compound	space group	functional	energy per atom referenced to the Pc structure [meV per atom]
HfZrO4	P21/c	PET-MAD-S 1.6 (machine-learned potential)	34.01